First-principles data

Formula  Space group  System  Method  Remark  Result
OsIr3Al5  I4mm  -  r2SCAN  the magnetic order is undecided  net magnetic moment 0.00 μB per atom
HfV6O17  C2  elements: metals  HSE06  -  energy of the cheapest swap of two unlike atoms 0.83 eV